Calculated properties

LAK on r²SCAN geometries run on InGaZnO4 (amorphous, quench rate = 3 K/ps), H atom (neighbours Zn at 1.64 Å (which has 3 O), In at 2.17 Å (5 O); nearest O at 2.58 and 2.75 Å) at an O vacancy holding one H (charge 0; as H on metal; the missing O was bonded to 2 In, 1 Ga and 1 Zn; nearest metals Zn at 1.9 Å, Ga at 1.9 Å, In at 2.0 Å, In at 2.4 Å and Zn at 3.2 Å) (remark: a learned potential made the glass; it may ionize in a larger cell; this form is never the stable one in HSE06) finished: net s spin on the atom (in its PAW sphere) = 0.047 electrons